Relaxed structures from a DFT study of Mg on B's site next to interstitial H in BN (P63/mmc); at the measured lattice

They can include metastable forms, forms that only their symmetry keeps from distorting, and reference structures, such as a clean host or a free molecule. Many lattices were held, and may come from another functional. Learned potentials proposed many of the starting structures, and made any amorphous part.

A supercell with the defect (83 B, 1 H, 1 Mg and 84 N atoms, charge -1, net moment 1 μB), relaxed in HSE06:
169
Lattice="-8.764 6.5056 -6.661 -8.764 6.5056 6.661 8.764 6.5056 -6.661" pbc="T T T"
N -0.003 11.565 -11.706
B -1.256 12.287 -11.683
N -1.255 13.733 -11.696
H 0.553 11.863 -9.193
N 2.515 10.103 -8.473
B 1.244 9.34 -8.361
B 3.761 9.385 -8.398
N -3.786 12.291 -8.355
B -3.772 13.735 -8.379
B -1.298 13.734 -8.364
N -5.026 14.46 -8.359
N -2.539 14.485 -8.428
B -5.018 15.903 -8.357
B -6.251 9.395 -8.325
B -3.733 9.402 -8.293
N -5.004 10.116 -8.316
B -5.015 11.564 -8.34
N -6.271 12.286 -8.338
B -6.268 13.731 -8.34
N -6.267 16.626 -8.335
B -1.217 9.37 -8.247
N 0.037 9.99 -8.152
N -2.491 10.117 -8.232
B -2.503 11.593 -8.245
N -1.339 12.365 -8.147
Mg 0.193 11.665 -7.162
N -6.263 5.057 -5.089
B -7.515 5.782 -5.074
B -5.013 5.779 -5.063
N -7.517 7.228 -5.084
B -6.266 7.949 -5.057
B -8.768 7.95 -5.053
B -6.264 16.622 -5.057
N -3.761 5.057 -5.039
N -1.257 5.062 -4.993
N 1.248 5.066 -4.982
N 3.753 5.065 -4.987
N 6.257 5.061 -5.003
B -2.51 5.781 -5.009
B -0.004 5.787 -4.981
B 2.501 5.788 -4.983
B 5.007 5.784 -4.993
N -5.015 7.225 -5.044
N -2.513 7.225 -4.981
N -0.006 7.231 -4.958
N 2.5 7.233 -4.975
N 5.007 7.229 -5
B -3.764 7.948 -4.996
B 1.248 7.957 -4.95
B 3.755 7.953 -4.974
B 6.258 7.951 -5.009
N -8.767 9.396 -5.041
N -6.267 9.395 -5.029
N -3.768 9.392 -4.957
B -10.019 10.12 -5.018
B -7.517 10.119 -5.031
B -5.016 10.118 -4.989
N -10.017 11.566 -5.01
N -7.517 11.565 -5.02
N -5.017 11.563 -4.978
B -8.768 12.289 -5.013
B -6.266 12.288 -5.006
N -8.768 13.734 -5.012
N -6.264 13.733 -5.016
N -3.761 13.732 -4.971
B -10.021 14.458 -4.997
B -7.516 14.457 -5.017
B -5.011 14.455 -5.011
B -2.506 14.454 -4.962
N -10.019 15.903 -5.005
N -7.516 15.902 -5.037
N -5.011 15.9 -5.04
B -8.768 16.624 -5.023
B -1.262 7.947 -4.938
N -1.269 9.388 -4.867
N 1.247 9.399 -4.907
N 3.759 9.395 -4.948
B -2.519 10.114 -4.898
B -0.016 10.107 -4.862
B 2.51 10.128 -4.912
N -2.523 11.56 -4.868
N -0.031 11.551 -4.928
B -3.768 12.287 -4.941
B -1.275 12.286 -4.865
N -1.257 13.734 -4.909
N -7.383 5.839 -2.188
B -6.208 5.043 -1.932
B -7.49 7.256 -1.933
N -4.976 5.774 -1.767
N -8.763 7.942 -1.816
N -6.238 7.957 -1.768
N -7.488 14.396 -1.759
B -2.496 2.882 -1.674
B 0.007 2.885 -1.664
N -3.745 3.603 -1.704
N -1.245 3.607 -1.662
N 1.255 3.609 -1.665
B -3.737 5.048 -1.699
B -1.244 5.052 -1.657
B 1.252 5.055 -1.666
N -2.491 5.775 -1.659
N 0.001 5.778 -1.657
B -4.993 7.221 -1.739
B -2.495 7.22 -1.655
B 0.001 7.223 -1.653
N -3.744 7.943 -1.67
N 1.246 7.95 -1.661
B -11.285 9.404 -1.741
B -8.764 9.38 -1.749
B -6.248 9.393 -1.702
B -3.746 9.387 -1.651
B 1.251 9.396 -1.662
N -12.535 10.125 -1.709
N -10.018 10.108 -1.721
N -7.506 10.103 -1.717
N -4.994 10.109 -1.656
N 0 10.117 -1.651
B -10.016 11.548 -1.704
B -7.506 11.544 -1.704
B -4.995 11.55 -1.662
B -15.025 11.567 -1.68
B -12.527 11.564 -1.693
B 0.005 11.563 -1.657
N -13.775 12.29 -1.676
N -11.271 12.271 -1.694
N -8.76 12.259 -1.706
N -6.246 12.258 -1.693
N -3.746 12.279 -1.651
B -13.766 13.736 -1.668
B -11.266 13.717 -1.685
B -8.759 13.706 -1.717
B -6.245 13.7 -1.724
B -3.748 13.725 -1.667
B -1.245 13.729 -1.656
N -10.018 14.416 -1.695
N -4.997 14.441 -1.7
N -2.496 14.449 -1.662
N -15.021 14.455 -1.663
N -12.515 14.452 -1.659
N -1.248 7.946 -1.644
B -1.248 9.392 -1.643
N -2.497 10.113 -1.637
B -2.497 11.559 -1.643
N -1.247 12.283 -1.649
B -7.5 5.794 1.502
B -12.523 10.117 1.632
N -2.504 2.891 1.652
B -3.756 3.615 1.688
N -6.243 5.052 1.742
N -3.751 5.059 1.698
B -5.01 5.777 1.72
B -2.506 5.783 1.674
N -5.011 7.231 1.691
N -2.507 7.23 1.67
N -7.514 7.253 1.743
B -8.757 7.957 1.749
B -6.27 7.958 1.724
B -3.764 7.951 1.681
N -11.272 9.396 1.667
N -8.769 9.406 1.718
N -6.262 9.408 1.71
N -3.759 9.4 1.679
B -10.019 10.122 1.682
B -7.515 10.126 1.701
B -5.011 10.125 1.689
B -2.508 10.12 1.671
N -7.512 5.781 4.998
B -7.507 7.226 4.99
N -8.76 7.947 5
